Relaxed structures from a DFT study of the reaction C3H8(g) → CH(CH3)2* + H* (dissociative adsorption; CH(CH3)2 goes to the Ga atom and H to the N atom) at two bonded surface atoms (bare Ga and bare N) on clean GaN(11-20)

They can include metastable forms, forms that only their symmetry keeps from distorting, and reference structures, such as a clean host or a free molecule. Many lattices were held, and may come from another functional. Learned potentials proposed many of the starting structures, and made any amorphous part.

A slab (3 C, 40 Ga, 24 H and 40 N atoms), relaxed in r2SCAN+rVV10 with the first 32 atoms held:
107
Lattice="11.0051 0 0 0 10.3482 0 0 0 25" pbc="T T F"
H 3.844 2.071 6
H 9.347 2.071 6
H 1.658 4.658 6
H 7.161 4.658 6
H 3.844 7.245 6
H 9.347 7.245 6
H 1.658 9.832 6
H 7.161 9.832 6
H 1.394 2.281 6.458
H 6.897 2.281 6.458
H 4.109 4.868 6.458
H 9.611 4.868 6.458
H 1.394 7.455 6.458
H 6.897 7.455 6.458
H 4.109 10.042 6.458
H 9.611 10.042 6.458
Ga 0.917 0 7.284
Ga 6.42 0 7.284
N 0.917 1.949 7.284
N 6.42 1.949 7.284
Ga 4.585 2.587 7.284
Ga 10.088 2.587 7.284
N 4.585 4.536 7.284
N 10.088 4.536 7.284
Ga 0.917 5.174 7.284
Ga 6.42 5.174 7.284
N 0.917 7.123 7.284
N 6.42 7.123 7.284
Ga 4.585 7.761 7.284
Ga 10.088 7.761 7.284
N 4.585 9.71 7.284
N 10.088 9.71 7.284
Ga 3.648 0.026 8.875
Ga 9.15 0.026 8.875
N 3.689 1.973 8.895
N 9.191 1.973 8.896
Ga 1.855 2.613 8.875
Ga 7.357 2.614 8.876
N 1.815 4.56 8.894
N 7.316 4.561 8.896
Ga 3.65 5.2 8.876
Ga 9.149 5.2 8.874
N 3.688 7.147 8.894
N 9.191 7.147 8.896
Ga 1.854 7.787 8.875
Ga 7.357 7.786 8.876
N 1.813 9.734 8.896
N 7.316 9.734 8.895
Ga 0.904 0.029 10.468
Ga 6.408 0.029 10.468
N 0.936 1.981 10.468
N 6.44 1.98 10.469
Ga 4.598 2.617 10.467
Ga 10.099 2.616 10.469
N 4.568 4.567 10.466
N 10.071 4.567 10.465
Ga 0.907 5.203 10.466
Ga 6.409 5.202 10.475
N 0.934 7.155 10.467
N 6.439 7.154 10.467
Ga 4.598 7.789 10.466
Ga 10.098 7.79 10.469
N 4.566 9.742 10.467
N 10.067 9.742 10.469
Ga 3.651 0.021 12.112
Ga 9.153 0.02 12.117
N 3.672 1.969 12.081
N 9.175 1.968 12.086
Ga 1.852 2.61 12.113
Ga 7.352 2.611 12.115
N 1.836 4.557 12.079
N 7.334 4.557 12.084
Ga 3.661 5.195 12.116
Ga 9.156 5.195 12.107
N 3.669 7.143 12.077
N 9.174 7.143 12.086
Ga 1.85 7.784 12.112
Ga 7.348 7.78 12.117
N 1.828 9.731 12.083
N 7.333 9.729 12.082
Ga 0.738 0.148 13.468
Ga 6.233 0.145 13.46
Ga 4.763 2.739 13.464
Ga 10.272 2.733 13.466
Ga 0.745 5.325 13.457
Ga 6.266 5.308 13.512
Ga 4.766 7.906 13.455
Ga 10.267 7.909 13.47
N 0.942 1.962 13.678
N 6.437 1.959 13.675
N 10.078 4.549 13.667
N 4.571 4.552 13.673
N 0.938 7.138 13.677
N 6.435 7.14 13.673
N 4.559 9.721 13.673
N 10.067 9.724 13.68
H 7.808 4.679 14.831
C 7.582 4.757 15.919
H 7.85 6.909 15.943
H 7.657 2.594 16.083
H 6.494 4.812 16.064
H 9.332 5.969 16.247
H 9.204 3.416 16.391
C 8.254 6.019 16.434
C 8.12 3.474 16.536
H 8.104 6.122 17.513
H 7.928 3.456 17.613

A slab (3 C, 40 Ga, 24 H and 40 N atoms), relaxed in r2SCAN+rVV10 with the first 32 atoms held:
107
Lattice="11.0051 0 0 0 10.3482 0 0 0 25" pbc="T T F"
H 3.844 2.071 6
H 9.347 2.071 6
H 1.658 4.658 6
H 7.161 4.658 6
H 3.844 7.245 6
H 9.347 7.245 6
H 1.658 9.832 6
H 7.161 9.832 6
H 1.394 2.281 6.458
H 6.897 2.281 6.458
H 4.109 4.868 6.458
H 9.611 4.868 6.458
H 1.394 7.455 6.458
H 6.897 7.455 6.458
H 4.109 10.042 6.458
H 9.611 10.042 6.458
Ga 0.917 0 7.284
Ga 6.42 0 7.284
N 0.917 1.949 7.284
N 6.42 1.949 7.284
Ga 4.585 2.587 7.284
Ga 10.088 2.587 7.284
N 4.585 4.536 7.284
N 10.088 4.536 7.284
Ga 0.917 5.174 7.284
Ga 6.42 5.174 7.284
N 0.917 7.123 7.284
N 6.42 7.123 7.284
Ga 4.585 7.761 7.284
Ga 10.088 7.761 7.284
N 4.585 9.71 7.284
N 10.088 9.71 7.284
Ga 3.648 0.025 8.871
Ga 9.149 0.026 8.873
N 3.687 1.974 8.893
N 9.19 1.973 8.895
Ga 1.853 2.615 8.873
Ga 7.357 2.621 8.874
N 1.819 4.562 8.897
N 7.306 4.566 8.911
Ga 3.655 5.2 8.879
Ga 9.142 5.198 8.874
N 3.687 7.146 8.894
N 9.191 7.146 8.893
Ga 1.853 7.787 8.874
Ga 7.357 7.782 8.873
N 1.815 9.735 8.895
N 7.318 9.731 8.89
Ga 0.901 0.031 10.464
Ga 6.416 0.027 10.462
N 0.934 1.984 10.464
N 6.444 1.979 10.464
Ga 4.609 2.61 10.454
Ga 10.096 2.617 10.468
N 4.578 4.561 10.482
N 10.067 4.567 10.465
Ga 0.9 5.206 10.463
Ga 6.423 5.205 10.528
N 0.931 7.157 10.464
N 6.437 7.153 10.454
Ga 4.604 7.792 10.46
Ga 10.093 7.789 10.468
N 4.569 9.745 10.46
N 10.07 9.741 10.464
Ga 3.65 0.015 12.101
Ga 9.156 0.017 12.11
N 3.663 1.974 12.065
N 9.181 1.964 12.087
Ga 1.841 2.617 12.104
Ga 7.364 2.623 12.109
N 1.849 4.564 12.079
N 7.308 4.558 12.132
Ga 3.668 5.222 12.07
Ga 9.134 5.186 12.109
N 3.659 7.149 12.069
N 9.172 7.137 12.08
Ga 1.842 7.793 12.106
Ga 7.335 7.755 12.115
N 1.826 9.739 12.077
N 7.345 9.714 12.062
Ga 6.244 0.105 13.434
Ga 4.77 2.664 13.438
Ga 0.727 5.337 13.432
Ga 4.791 7.902 13.429
Ga 0.738 0.153 13.467
Ga 10.271 2.736 13.471
Ga 10.258 7.91 13.464
N 6.431 1.924 13.636
N 6.422 7.125 13.641
N 0.949 1.968 13.678
N 4.607 4.538 13.653
N 10.079 4.55 13.654
N 0.938 7.144 13.671
N 4.554 9.719 13.659
N 10.07 9.726 13.674
Ga 6.549 5.239 13.864
H 4.107 4.801 14.503
H 8.394 3.036 15.452
C 7.258 4.887 15.688
H 8.152 5.527 15.694
C 7.668 3.493 16.132
H 6.815 2.809 16.174
H 5.969 6.51 16.401
H 5.32 4.882 16.7
C 6.24 5.482 16.666
H 8.124 3.525 17.131
H 6.634 5.499 17.69

A slab (3 C, 40 Ga, 24 H and 40 N atoms), relaxed in r2SCAN+rVV10 with the first 32 atoms held:
107
Lattice="11.0051 0 0 0 10.3482 0 0 0 25" pbc="T T F"
H 3.844 2.071 6
H 9.347 2.071 6
H 1.658 4.658 6
H 7.161 4.658 6
H 3.844 7.245 6
H 9.347 7.245 6
H 1.658 9.832 6
H 7.161 9.832 6
H 1.394 2.281 6.458
H 6.897 2.281 6.458
H 4.109 4.868 6.458
H 9.611 4.868 6.458
H 1.394 7.455 6.458
H 6.897 7.455 6.458
H 4.109 10.042 6.458
H 9.611 10.042 6.458
Ga 0.917 0 7.284
Ga 6.42 0 7.284
N 0.917 1.949 7.284
N 6.42 1.949 7.284
Ga 4.585 2.587 7.284
Ga 10.088 2.587 7.284
N 4.585 4.536 7.284
N 10.088 4.536 7.284
Ga 0.917 5.174 7.284
Ga 6.42 5.174 7.284
N 0.917 7.123 7.284
N 6.42 7.123 7.284
Ga 4.585 7.761 7.284
Ga 10.088 7.761 7.284
N 4.585 9.71 7.284
N 10.088 9.71 7.284
Ga 3.648 0.025 8.874
Ga 9.15 0.026 8.875
N 3.688 1.973 8.894
N 9.191 1.973 8.895
Ga 1.855 2.613 8.874
Ga 7.356 2.614 8.875
N 1.815 4.56 8.895
N 7.316 4.561 8.896
Ga 3.649 5.202 8.876
Ga 9.15 5.201 8.875
N 3.689 7.149 8.897
N 9.189 7.147 8.894
Ga 1.856 7.787 8.874
Ga 7.355 7.787 8.876
N 1.814 9.734 8.895
N 7.317 9.734 8.895
Ga 0.906 0.029 10.468
Ga 6.406 0.029 10.466
N 0.936 1.981 10.468
N 6.438 1.981 10.466
Ga 4.596 2.616 10.466
Ga 10.1 2.616 10.467
N 4.564 4.568 10.469
N 10.068 4.568 10.468
Ga 0.905 5.203 10.466
Ga 6.405 5.204 10.467
N 0.933 7.154 10.464
N 6.436 7.155 10.467
Ga 4.596 7.791 10.475
Ga 10.097 7.79 10.466
N 4.566 9.743 10.465
N 10.07 9.742 10.467
Ga 3.657 0.021 12.114
Ga 9.154 0.022 12.112
N 3.672 1.969 12.081
N 9.175 1.969 12.081
Ga 1.851 2.606 12.116
Ga 7.353 2.61 12.111
N 1.83 4.554 12.081
N 7.329 4.557 12.082
Ga 3.651 5.198 12.114
Ga 9.15 5.195 12.112
N 3.671 7.145 12.083
N 9.166 7.142 12.077
Ga 1.849 7.783 12.104
Ga 7.342 7.782 12.118
N 1.832 9.73 12.084
N 7.335 9.729 12.077
Ga 0.738 0.146 13.467
Ga 6.238 0.148 13.452
Ga 4.769 2.734 13.459
Ga 10.267 2.733 13.463
Ga 0.73 5.318 13.455
Ga 6.237 5.327 13.464
Ga 4.736 7.898 13.513
Ga 10.26 7.909 13.451
N 0.938 1.961 13.679
N 6.444 1.962 13.673
N 4.563 4.547 13.677
N 10.062 4.547 13.675
N 0.927 7.133 13.662
N 6.43 7.139 13.675
N 4.568 9.73 13.672
N 10.067 9.722 13.674
H 3.179 7.271 14.835
C 3.396 7.36 15.922
H 3.095 9.509 15.93
H 3.35 5.196 16.098
H 4.482 7.436 16.074
H 1.624 8.549 16.223
H 1.794 6.001 16.407
C 2.699 8.616 16.421
C 2.878 6.073 16.548
H 2.835 8.729 17.501
H 3.072 6.063 17.624

A slab (3 C, 40 Ga, 24 H and 40 N atoms), relaxed in r2SCAN+rVV10 with the first 32 atoms held:
107
Lattice="11.0051 0 0 0 10.3482 0 0 0 25" pbc="T T F"
H 3.844 2.071 6
H 9.347 2.071 6
H 1.658 4.658 6
H 7.161 4.658 6
H 3.844 7.245 6
H 9.347 7.245 6
H 1.658 9.832 6
H 7.161 9.832 6
H 1.394 2.281 6.458
H 6.897 2.281 6.458
H 4.109 4.868 6.458
H 9.611 4.868 6.458
H 1.394 7.455 6.458
H 6.897 7.455 6.458
H 4.109 10.042 6.458
H 9.611 10.042 6.458
Ga 0.917 0 7.284
Ga 6.42 0 7.284
N 0.917 1.949 7.284
N 6.42 1.949 7.284
Ga 4.585 2.587 7.284
Ga 10.088 2.587 7.284
N 4.585 4.536 7.284
N 10.088 4.536 7.284
Ga 0.917 5.174 7.284
Ga 6.42 5.174 7.284
N 0.917 7.123 7.284
N 6.42 7.123 7.284
Ga 4.585 7.761 7.284
Ga 10.088 7.761 7.284
N 4.585 9.71 7.284
N 10.088 9.71 7.284
Ga 3.648 0.026 8.873
Ga 9.152 0.026 8.875
N 3.689 1.974 8.895
N 9.191 1.973 8.895
Ga 1.855 2.612 8.876
Ga 7.357 2.613 8.874
N 1.814 4.56 8.895
N 7.316 4.56 8.896
Ga 3.647 5.201 8.876
Ga 9.15 5.2 8.875
N 3.688 7.148 8.897
N 9.19 7.146 8.894
Ga 1.855 7.788 8.875
Ga 7.356 7.787 8.876
N 1.814 9.735 8.897
N 7.318 9.734 8.893
Ga 0.908 0.028 10.473
Ga 6.408 0.029 10.464
N 0.938 1.98 10.469
N 6.438 1.982 10.467
Ga 4.597 2.618 10.468
Ga 10.102 2.616 10.467
N 4.564 4.57 10.47
N 10.068 4.567 10.467
Ga 0.905 5.203 10.468
Ga 6.405 5.205 10.468
N 0.935 7.155 10.467
N 6.435 7.156 10.467
Ga 4.595 7.791 10.474
Ga 10.098 7.789 10.466
N 4.567 9.743 10.462
N 10.072 9.741 10.465
Ga 3.657 0.025 12.106
Ga 9.161 0.021 12.111
N 3.673 1.972 12.082
N 9.175 1.968 12.08
Ga 1.85 2.605 12.118
Ga 7.355 2.612 12.111
N 1.83 4.553 12.082
N 7.328 4.559 12.083
Ga 3.65 5.198 12.119
Ga 9.15 5.194 12.113
N 3.671 7.146 12.09
N 9.165 7.141 12.076
Ga 1.849 7.783 12.114
Ga 7.343 7.784 12.116
N 1.833 9.731 12.089
N 7.341 9.731 12.073
Ga 6.251 0.156 13.447
Ga 0.748 0.141 13.487
Ga 4.77 2.737 13.464
Ga 10.268 2.729 13.465
Ga 0.728 5.314 13.456
Ga 6.237 5.328 13.468
Ga 4.749 7.912 13.495
Ga 10.258 7.907 13.452
N 0.939 1.96 13.681
N 6.447 1.968 13.675
N 4.563 4.55 13.68
N 10.06 4.542 13.674
N 0.922 7.126 13.662
N 6.433 7.141 13.679
N 4.581 9.738 13.654
N 10.07 9.721 13.672
H 3.295 7.537 15.181
H 2.748 9.96 15.474
H 1.294 8.917 15.659
C 2.263 9.192 16.09
C 3.165 7.972 16.196
H 5.009 9.099 16.311
H 2.656 7.168 16.74
H 5.171 7.416 16.841
C 4.506 8.284 16.841
H 2.077 9.629 17.076
H 4.365 8.602 17.878

A slab (3 C, 40 Ga, 24 H and 40 N atoms), relaxed in r2SCAN+rVV10 with the first 32 atoms held:
107
Lattice="11.0051 0 0 0 10.3482 0 0 0 25" pbc="T T F"
H 3.844 2.071 6
H 9.347 2.071 6
H 1.658 4.658 6
H 7.161 4.658 6
H 3.844 7.245 6
H 9.347 7.245 6
H 1.658 9.832 6
H 7.161 9.832 6
H 1.394 2.281 6.458
H 6.897 2.281 6.458
H 4.109 4.868 6.458
H 9.611 4.868 6.458
H 1.394 7.455 6.458
H 6.897 7.455 6.458
H 4.109 10.042 6.458
H 9.611 10.042 6.458
Ga 0.917 0 7.284
Ga 6.42 0 7.284
N 0.917 1.949 7.284
N 6.42 1.949 7.284
Ga 4.585 2.587 7.284
Ga 10.088 2.587 7.284
N 4.585 4.536 7.284
N 10.088 4.536 7.284
Ga 0.917 5.174 7.284
Ga 6.42 5.174 7.284
N 0.917 7.123 7.284
N 6.42 7.123 7.284
Ga 4.585 7.761 7.284
Ga 10.088 7.761 7.284
N 4.585 9.71 7.284
N 10.088 9.71 7.284
Ga 3.648 0.026 8.874
Ga 9.149 0.026 8.875
N 3.688 1.973 8.895
N 9.19 1.973 8.895
Ga 1.855 2.614 8.874
Ga 7.356 2.615 8.875
N 1.815 4.561 8.894
N 7.315 4.561 8.898
Ga 3.65 5.2 8.876
Ga 9.149 5.2 8.875
N 3.689 7.147 8.895
N 9.191 7.147 8.895
Ga 1.855 7.787 8.875
Ga 7.356 7.786 8.877
N 1.814 9.734 8.895
N 7.316 9.734 8.895
Ga 0.904 0.029 10.466
Ga 6.407 0.029 10.467
N 0.935 1.981 10.466
N 6.439 1.981 10.468
Ga 4.597 2.616 10.467
Ga 10.099 2.616 10.467
N 4.568 4.567 10.466
N 10.069 4.568 10.465
Ga 0.906 5.203 10.466
Ga 6.408 5.202 10.476
N 0.935 7.155 10.466
N 6.439 7.154 10.468
Ga 4.599 7.79 10.467
Ga 10.099 7.791 10.467
N 4.566 9.742 10.465
N 10.068 9.742 10.468
Ga 3.652 0.021 12.112
Ga 9.151 0.021 12.114
N 3.671 1.967 12.08
N 9.173 1.968 12.083
Ga 1.851 2.609 12.112
Ga 7.35 2.611 12.115
N 1.836 4.556 12.076
N 7.332 4.557 12.088
Ga 3.66 5.195 12.115
Ga 9.153 5.194 12.111
N 3.671 7.143 12.078
N 9.173 7.142 12.082
Ga 1.852 7.784 12.11
Ga 7.349 7.778 12.118
N 1.829 9.731 12.079
N 7.331 9.728 12.081
Ga 0.736 0.148 13.46
Ga 6.233 0.144 13.46
Ga 4.76 2.738 13.463
Ga 10.272 2.736 13.458
Ga 0.745 5.324 13.454
Ga 6.264 5.307 13.511
Ga 4.768 7.903 13.46
Ga 10.27 7.909 13.459
N 0.939 1.961 13.675
N 6.434 1.957 13.674
N 4.566 4.551 13.67
N 10.078 4.55 13.665
N 0.94 7.138 13.673
N 6.441 7.136 13.679
N 4.56 9.717 13.672
N 10.067 9.722 13.674
H 6.992 4.158 15.143
H 8.224 5.375 15.571
H 8.99 3.055 16.017
C 7.516 4.655 15.994
H 5.988 6.162 16.368
C 8.275 3.537 16.692
C 6.5 5.348 16.89
H 7.591 2.768 17.059
H 5.744 4.644 17.247
H 8.838 3.933 17.542
H 7 5.778 17.763
